LDA run on monoclinic In5N8ScY2 in Pm (remark: doubtful: it includes the strain energy of another functional's geometry) finished: energy relative to the composition-weighted average of Sc3YN4 and In3YN4 in their P21/m forms = 18.36 meV atom⁻¹
HSEsol run on Sc3In3Y2N8 in Pm (remark: doubtful: it includes the strain energy of another functional's geometry) finished: energy relative to the composition-weighted average of Sc3YN4 and In3YN4 in their P21/m forms = 31.05 meV atom⁻¹